Q: What does PBE+D3(BJ) give for Bi3SbTe6 (Pm)?
A: The lattice parameter a is 7.551 Å, the length of lattice vector b is 4.355 Å, the lattice constant c is 10.39 Å, the crystallographic density D_x is 7.581 g/cm^3, the average nearest-neighbor distance is 3.066 Å and the conventional-cell β is 104.0 °.

Task: estimate the PBEsol result for the indium scandium manganese oxide InScMn2O6 (P-3m1) (-1.2% equibiaxial strain in (0001)).
Answer: lattice parameter a 3.310 Å, lattice constant c 11.64 Å, crystallographic density D_x 5.495 g/cm^3, average nearest-neighbor distance 1.957 Å, minimum distance from O to its nearest neighbors 1.895 Å and longest O bond length in the first coordination shell 1.926 Å

Q: What does PBE+D3(BJ) give for the tantalum molybdenum rhenium sulfide TaMo2ReS8 (Pmm2) (+1% equibiaxial strain in (010))?
A: The lattice parameter a is 3.195 Å, the length of lattice vector b is 12.06 Å, the lattice constant c is 5.533 Å, the crystallographic density D_x is 6.349 g/cm^3, the average nearest-neighbor distance is 2.407 Å and the minimum distance from S to its nearest neighbors is 2.396 Å.

Q: What does rev-vdW-DF2 give for the zirconium molybdenum sulfide ZrMoS4 (P2/m) (P = 4 GPa)?
A: The lattice parameter a is 5.541 Å, the length of lattice vector b is 3.348 Å, the lattice constant c is 5.820 Å, the crystallographic density D_x is 4.851 g/cm^3, the average nearest-neighbor distance is 2.449 Å and the minimum distance from Mo to its nearest neighbors is 2.435 Å.

Q: What does rev-vdW-DF2 give for Ge2SiC (P3m1) (P = 1 GPa)?
A: The lattice parameter a is 3.015 Å, the lattice constant c is 8.253 Å, the crystallographic density D_x is 4.736 g/cm^3, the average nearest-neighbor distance is 2.059 Å, the minimum distance from C to its nearest neighbors is 1.846 Å and the longest C bond length in the first coordination shell is 2.032 Å.

Task: estimate the PBE result for the lanthanum silicide La3Si2 (P4/mbm) (-1% equibiaxial strain in (110)).
Answer: lattice parameter a 7.933 Å, lattice constant c 4.396 Å, crystallographic density D_x 5.678 g/cm^3, average nearest-neighbor distance 2.901 Å, minimum distance from Si to its nearest neighbors 2.429 Å and longest Si bond length in the first coordination shell 2.478 Å
As measured, unstrained La3Si2 (P4/mbm) has a = 7.87, c = 4.5 Å and a density of 5.633 g/cm³ (X-ray).

Task: estimate the PBEsol result for α-ditungsten carbide (P-3m1).
Answer: lattice parameter a 3.032 Å, lattice constant c 4.649 Å, crystallographic density D_x 17.04 g/cm^3, average nearest-neighbor distance 2.113 Å, minimum distance from W to its nearest neighbors 2.113 Å and longest W bond length in the first coordination shell 2.113 Å
When it is measured, a = 2.98, c = 4.71 Å (Cd(OH)2 type, electron diffraction) and the density is 17.34 g/cm³ (Mo2C type, x-ray).

Q: What does PBE give for the hafnium zirconium niobium nitride Hf4Zr2NbN7 (C2/m) (-1.5% axial strain in the [001] direction)?
A: The lattice parameter a is 14.05 Å, the length of lattice vector b is 3.224 Å, the lattice constant c is 7.725 Å, the crystallographic density D_x is 11.09 g/cm^3, the average nearest-neighbor distance is 2.230 Å and the minimum distance from Zr to its nearest neighbors is 2.262 Å.